Simulation summary

Mo(OH)Cl* → Mo(OH)* + Cl* on the Mo/N-terminated β-Mo2N(001) surface by rev-vdW-DF2 → r(Mo···Cl) of the scissile bond in the transition structure 3.10 angstrom, magnitude of the TS imaginary frequency with the slab atoms held fixed 70 1/cm, net Bader charge on the adsorbate in the activated complex -0.49 e, zero-point energy correction to the forward activation energy -0.06 eV
hydroxyl-terminated monoclinic HfO2(-111) with 2.3 terminal and 2.3 bridged OH per nm², band of the O-H stretch of hydrogen-bonded OH bonded to two Hf (one mode per cell) at the reacting site before the step O-H* + O-HfCl3* → (O)2HfCl2* + HCl (earlier: HfCl4 binds at O-H and loses Cl as HCl), 1.3 nm² per periodic cell by rev-vdW-DF2 (remark: such values missed their lab check in r2SCAN+rVV10) → band position (harmonic approximation) 2891 1/cm
copper in Fm-3m, Cu-site Mn at the energy barrier top for 1/6[11-2] shear on (111) by r²SCAN (remark: not checked against measurements) → segregation energy at the site closest to the fault plane (negative = bound) -0.032 eV, Δγ per 1% of sites (dilute random solution estimate) -1.6 mJ/m²
amorphous InGaZnO4, In atom (neighbours O at 2.08, 2.10, 2.14, 2.17 and 2.20 Å; nearest metal Ga at 3.04 Å; 5.9 Å from the defect) at an O vacancy holding one H (charge 0; as H on metal; the missing O was bonded to 1 In, 1 Ga and 1 Zn; nearest metals Ga at 1.8 Å, In at 2.0 Å, Zn at 2.5 Å, Zn at 2.8 Å and Ga at 3.6 Å) by HSE06 on r²SCAN geometries (remark: not checked against measurements; a learned potential made the glass; it may ionize in a larger cell; this method's Ga and In couplings were 30 to 70% too small in two measured radicals; the isotropic part lacks core polarization; this form is never the stable one in HSE06) → ¹¹⁵In isotropic hyperfine coupling constant 91.0 MHz, ¹¹⁵In HFCC (smallest-magnitude principal component) 90.0 MHz, principal value of A(¹¹⁵In) with the second-largest magnitude 90.0 MHz, ¹¹⁵In HFCC (largest-magnitude principal component) 94.0 MHz
the gas-phase reaction AlH3(NCMe) → AlH3 + MeCN, NCMe: acetonitrile by a collision-limit estimate on CCSD(T)//PBE0-D3(BJ) (remark: not checked against measurements) → log₁₀ of the upper-bound high-pressure-limit rate coefficient in s⁻¹ at 200 °C 7.3, log₁₀ of the upper-bound high-pressure-limit rate coefficient in s⁻¹ at 300 °C 9.0, log₁₀ of the upper-bound high-pressure-limit rate coefficient in s⁻¹ at 400 °C 10.1
CuAl2 in I4/mcm, Mn on Al's site by RPBE on r²SCAN geometries (remark: not checked against measurements) → Mn impurity formation energy, referenced to bulk Mn and bulk Al 0.43 eV
bare monoclinic ZrO2(-111), etch step HCl(g) → Cl (on 1 Zr) + H (on 1 O) (HCl splitting its H-Cl bond, starting over Zr and O), 1.33 nm² cell by ωB97M-V//r²SCAN+rVV10 (remark: not checked against measurements) → reaction energy with the separated reactants as the zero of energy -2.13 eV
an intermediate of the gas-phase ligand exchange MoI4 + BH3 → MoHI3 + BH2I, triplet, with both the old and the new bonds by ωB97X-D3(BJ) (ωB97X-V for some structures) → entropy change from the isolated reactants at 298 K and 1 bar -137.7 J/(mol K)
cubic indium oxide, La interstitial, at the global minimum of its migration energy profile by r²SCAN (remark: not checked against measurements) → relaxation volume (charge state +3, electron reservoir at the VBM) 22.5 Å3, relaxation volume in charge state +3 with the Fermi level at the conduction band minimum 38.7 Å3
a-TiO2 (4.1 OH/nm²), reaction O-[C3H9Si]* + MoCl5 → O-MoCl4* + [C3H9Si]Cl at a full inhibitor layer of (dimethylamino)trimethylsilane (bound by SiMe3(NMe2) + H* → SiC3H9* + C2H7N; 3.4 per nm²), 1.46 nm² slab cell, gas phase at 10 Pa by transition-state theory on optB88-vdW//r²SCAN+rVV10 (remark: not checked against measurements; a surface atom is drawn up, over an unknown barrier; an unconfirmed saddle; one patch of a glass that a learned potential made; other bonds change too; with estimated vibrations) → log10 of the net rate per site in s⁻¹ at 250 °C, ignoring competing reactions -4.6, log10 of the net rate per site in s⁻¹ at 400 °C, ignoring competing reactions -3.8, log10 of the net rate per site in s⁻¹ at 550 °C, ignoring competing reactions -3.3
tetragonal (P42/nmc) Hf0.5Zr0.5O2 with Gd on 12.5% of the cation sites and Nb on 12.5% of the cation sites, stress-free, one quasi-random Hf12Zr12Gd4Nb4O64 cell by r²SCAN+rVV10 → mean net Bader charge of Gd 2.23 e, mean net Bader charge of Hf 2.74 e, mean net Bader charge of Zr 2.70 e, mean net Bader charge of Nb 2.83 e, mean net Bader charge of O -1.34 e
the sublimation 1/2 Zr2(C6H18N4Si)2(NMe2)4(s) → ZrC10H30N6Si(g) (C6H18N4Si has SMILES CN(C)[Si]([N-2])(N(C)C)N(C)C), molecular crystal, space group C2/c, 2 formula units per primitive cell by rev-vdW-DF2 (remark: this method missed its lab check on differences between like compounds; probably too high, as the crystal has no thermal expansion or disorder) → S_gas − S_solid at 298 K and 1 bar 272 J/(mol K)
gaseous IrFCl3, name: trichlorofluoroiridium by PBE0-D3(BJ)//ωB97X-D3(BJ) (remark: not checked against measurements; includes a large, rough spin-orbit shift) → ionisation energy (vertical) 10.68 eV
Cr segregant at the coincidence interface between Cu(111) and β-Si3N4(0001), 1 solute per 0.50 nm², 9:1 surface unit cell match, twist angle 0°, Si3N4 strain -0.3% and -0.3% by r²SCAN (remark: not checked against measurements; an idealized interface, with no sites tried inside the Si3N4; the conductor would break within itself first; the fracture surfaces are metastable; includes a transfer of charge that parted faces wouldn't have) → free-surface segregation energy of a solute from a substitutional site in bulk Cu to the Si3N4 fracture surface (negative if bound) -0.99 eV
gas-phase protonolysis TS for Al(C2H5)3 + N2H4 → Al(NH2NH)(C2H5)2 + C2H6, singlet-state reaction by ωB97X-D3(BJ) → forming H–C bond length 1.44 angstrom, Mayer bond order (MBO) of the H–C bond being formed 0.39
Y3Zn11 in Immm, r2SCAN structure, axes a < b < c by HSE → specific Sharvin conductance, (001) plane 0.407 ×10¹⁵ S/m², specific Sharvin conductance, (100) plane 0.561 ×10¹⁵ S/m², specific Sharvin conductance, (010) plane 0.384 ×10¹⁵ S/m², specific Sharvin conductance, (110) plane 0.540 ×10¹⁵ S/m², specific Sharvin conductance, (101) plane 0.552 ×10¹⁵ S/m², specific Sharvin conductance, (011) plane 0.409 ×10¹⁵ S/m²